With binary-encounter-Bethe (BEB) theory on Hartree-Fock orbitals with an ωB97M-V threshold, we obtain for gaseous B(NMe3) (name: (trimethylamine)boron) (remark: not checked against measurements) a total EI cross section (8 eV) of 1.11 Å², a total EI cross section (10 eV) of 2.03 Å², a total EI cross section (12 eV) of 2.87 Å², a total EI cross section (15 eV) of 3.86 Å², a total EI cross section (20 eV) of 6.24 Å² and a total EI cross section (30 eV) of 9.97 Å².
Calculations on gaseous Ru(chd)(CO)2 (name: dicarbonyl(1,3-cyclohexadiene)ruthenium) with binary-encounter-Bethe (BEB) theory on Hartree-Fock orbitals with an ωB97M-V threshold (remark: not checked against measurements; Hartree-Fock's electronic state may differ from DFT's) yield a total EI cross section (8 eV) of 0.0308 Å², a total EI cross section (10 eV) of 0.481 Å², a total EI cross section (12 eV) of 1.52 Å², a total EI cross section (15 eV) of 3.63 Å², a total EI cross section (20 eV) of 8.05 Å² and a total EI cross section (30 eV) of 15.5 Å².
With binary-encounter-Bethe (BEB) theory on Hartree-Fock orbitals with an ωB97M-V threshold, we obtain for gaseous Mo(EtCp)2 (name: bis(ethylcyclopentadienyl)molybdenum) (remark: not checked against measurements; Hartree-Fock's electronic state may differ from DFT's) a total EI cross section (8 eV) of 0.445 Å², a total EI cross section (10 eV) of 1.81 Å², a total EI cross section (12 eV) of 3.88 Å², a total EI cross section (15 eV) of 7.37 Å², a total EI cross section (20 eV) of 15.1 Å² and a total EI cross section (30 eV) of 26.5 Å².
Calculations on gaseous Sn(vinyl)3 (name: trivinyltin) with binary-encounter-Bethe (BEB) theory on Hartree-Fock orbitals with an ωB97M-V threshold (remark: not checked against measurements) yield a total EI cross section (8 eV) of 0.172 Å², a total EI cross section (10 eV) of 0.576 Å², a total EI cross section (12 eV) of 1.82 Å², a total EI cross section (15 eV) of 4.13 Å², a total EI cross section (20 eV) of 8.14 Å² and a total EI cross section (30 eV) of 13.9 Å².
Calculations on gaseous Rh(allyl)(CO) (name: (allyl)(carbonyl)rhodium) with binary-encounter-Bethe (BEB) theory on Hartree-Fock orbitals with an ωB97M-V threshold (remark: not checked against measurements; Hartree-Fock's electronic state may differ from DFT's) yield a total EI cross section (8 eV) of 0.0832 Å², a total EI cross section (10 eV) of 0.508 Å², a total EI cross section (12 eV) of 1.45 Å², a total EI cross section (15 eV) of 3.10 Å², a total EI cross section (20 eV) of 6.16 Å² and a total EI cross section (30 eV) of 10.9 Å².
Calculations on gaseous Co(CO) (name: carbonylcobalt) with binary-encounter-Bethe (BEB) theory on Hartree-Fock orbitals with an ωB97M-V threshold (remark: not checked against measurements; Hartree-Fock's electronic state may differ from DFT's; spin-contaminated) yield a total EI cross section (8 eV) of 0.312 Å², a total EI cross section (10 eV) of 0.856 Å², a total EI cross section (12 eV) of 1.32 Å², a total EI cross section (15 eV) of 1.90 Å², a total EI cross section (20 eV) of 2.78 Å² and a total EI cross section (30 eV) of 4.26 Å².
Calculations on gaseous BF2(OH2) (name: aquadifluoroboron) with binary-encounter-Bethe (BEB) theory on Hartree-Fock orbitals with an ωB97M-V threshold (remark: not checked against measurements) yield a total EI cross section (8 eV) of 0.00619 Å², a total EI cross section (10 eV) of 0.201 Å², a total EI cross section (12 eV) of 0.384 Å², a total EI cross section (15 eV) of 0.604 Å², a total EI cross section (20 eV) of 1.16 Å² and a total EI cross section (30 eV) of 2.88 Å².
With binary-encounter-Bethe (BEB) theory on Hartree-Fock orbitals with an ωB97M-V threshold, we obtain for gaseous Sn(SiH3) (name: (silyl)tin) (remark: not checked against measurements) a total EI cross section (8 eV) of 0.226 Å², a total EI cross section (10 eV) of 1.30 Å², a total EI cross section (12 eV) of 2.38 Å², a total EI cross section (15 eV) of 4.02 Å², a total EI cross section (20 eV) of 6.46 Å² and a total EI cross section (30 eV) of 9.06 Å².
With binary-encounter-Bethe (BEB) theory on Hartree-Fock orbitals with an ωB97M-V threshold, we obtain for gaseous LaF2 (name: lanthanum difluoride) (remark: not checked against measurements; Hartree-Fock's electronic state may differ from DFT's) a total EI cross section (8 eV) of 1.22 Å², a total EI cross section (10 eV) of 2.02 Å², a total EI cross section (12 eV) of 2.58 Å², a total EI cross section (15 eV) of 3.08 Å², a total EI cross section (20 eV) of 4.10 Å² and a total EI cross section (30 eV) of 5.47 Å².
Calculations on gaseous Hf(SH) (name: (sulfanyl)hafnium) with binary-encounter-Bethe (BEB) theory on Hartree-Fock orbitals with an ωB97M-V threshold (remark: not checked against measurements; its ionization threshold is unsure; Hartree-Fock's electronic state may differ from DFT's) yield a total EI cross section (8 eV) of 0.432 Å², a total EI cross section (10 eV) of 1.54 Å², a total EI cross section (12 eV) of 2.78 Å², a total EI cross section (15 eV) of 4.65 Å², a total EI cross section (20 eV) of 7.01 Å² and a total EI cross section (30 eV) of 9.28 Å².
With binary-encounter-Bethe (BEB) theory on Hartree-Fock orbitals with an ωB97M-V threshold, we obtain for gaseous V(OMe)2 (name: dimethoxovanadium) (remark: not checked against measurements; Hartree-Fock's electronic state may differ from DFT's) a total EI cross section (8 eV) of 0.0514 Å², a total EI cross section (10 eV) of 0.199 Å², a total EI cross section (12 eV) of 0.450 Å², a total EI cross section (15 eV) of 1.57 Å², a total EI cross section (20 eV) of 3.92 Å² and a total EI cross section (30 eV) of 7.68 Å².
Calculations on gaseous YMe2 (name: dimethylyttrium) with binary-encounter-Bethe (BEB) theory on Hartree-Fock orbitals with an ωB97M-V threshold (remark: not checked against measurements; Hartree-Fock's electronic state may differ from DFT's) yield a total EI cross section (8 eV) of 1.05 Å², a total EI cross section (10 eV) of 1.82 Å², a total EI cross section (12 eV) of 2.91 Å², a total EI cross section (15 eV) of 4.49 Å², a total EI cross section (20 eV) of 7.15 Å² and a total EI cross section (30 eV) of 10.1 Å².